Simulation summary

Calculations on the gas-phase reaction SiH3(NMe2) → SiH(NMe2) + H2 with PBE0-D3(BJ) (remark: the same calculation in ωB97M-V missed its lab check) yield an activation enthalpy at 298 K (one step) of 241.6 kJ/mol and an activation entropy at 298 K and 1 bar (one step) of 5 J/(mol K).